Computed values

LDA+U run on Ba3InO (space group Pm-3m, #221) (remark: without LO-TO splitting) finished: highest optical phonon frequency at Γ = 158 cm⁻¹
Stillinger-Weber (force field) run on CdZnSeTe (space group Cc) (remark: without LO-TO splitting) finished: highest optical phonon frequency at Γ = 309 cm⁻¹
DFT (r2SCAN) run on Na2SnTeO6 (space group R3, #146) (remark: without LO-TO splitting) finished: highest optical phonon frequency at Γ = 678 cm⁻¹
DFT (PBEsol) run on MnNi3Ga2 (space group P-3m1, #164), -1.5% biaxial strain in the (0001) plane (remark: without LO-TO splitting) finished: highest optical phonon frequency at Γ = 270 cm⁻¹
HSE06+D3(BJ) run on N2SeS2O2 (space group C2/c) (remark: without LO-TO splitting) finished: highest optical phonon frequency at Γ = 1273 cm⁻¹
DFT (r2SCAN) run on Mg2SnO4 (space group Cmc21, #36) (remark: without LO-TO splitting) finished: highest optical phonon frequency at Γ = 703 cm⁻¹
PET-MAD-S 1.6+D3(BJ) (machine-learned potential) run on CdHg5S4Te2 (space group P3m1, #156), +2% uniaxial strain along [11-20] (remark: without LO-TO splitting) finished: highest optical phonon frequency at Γ = 279 cm⁻¹
DFT (r2SCAN) run on ZnIn4N4S (space group R3m, #160) (remark: without LO-TO splitting) finished: highest optical phonon frequency at Γ = 598 cm⁻¹